Calculated properties

InGaZnO$_4$ quenched into the amorphous state at 270 K ps⁻¹, Ga atom (neighbours O at 1.84, 1.91 and 1.96 Å; H at 1.56 Å; nearest metal Zn at 3.02 Å; 1.56 Å from the defect) at interstitial H (charge -1; as H on metal; nearest metals Ga at 1.6 Å, Zn at 2.5 Å, Zn at 2.8 Å, Ga at 3.1 Å and Ga at 3.2 Å) | HSE06 on r2SCAN geometries (remark: such values missed their lab check; a learned potential made the glass; usually not the lowest form at this charge) | ⁷¹Ga C_Q: -30.1 MHz | η$_Q$: 0.18
amorphous Ga2O3, Ga atom (bonded to 4 O; 3.69 Å from the defect) at an O vacancy holding one H (charge -1; as H on metal; the missing O was bonded to 3 Ga; nearest metals Ga at 1.1 Å, Ga at 1.6 Å, Ga at 2.5 Å, Ga at 3.1 Å and Ga at 3.4 Å) | HSE06 on r2SCAN geometries (remark: such values missed their lab check; a learned potential made the glass; metals trap two of the electrons, and in HSE06 such forms are almost never as stable as charge +1) | ⁷¹Ga C_Q: 33.0 MHz